{"compound": "Al2Se3", "space_group": "P3m1, trigonal", "system": "2D slab, 2L", "method": "LDA", "energy of cleavage [J/m^2]": 0.35}
{"compound": "Sc4AgCu", "space_group": "P4/mmm, tetragonal", "system": "Pt_{Cu} defect, 1-in-4 replacement", "method": "r²SCAN", "remark": "doubtful", "ΔE_sub [eV]": -2.49}
{"compound": "In2B2PAs3", "space_group": "Cm", "system": "neutral As-on-B antisite (site 1 of 2), 32-atom cell", "method": "r²SCAN", "computed energy separation between the highest filled and lowest empty states [eV]": 0.135}
{"compound": "TaTi3Nb10Pd2", "space_group": "Pmmm", "method": "r²SCAN", "average distance from Ti to its 8 nearest neighbors [angstrom]": 2.819}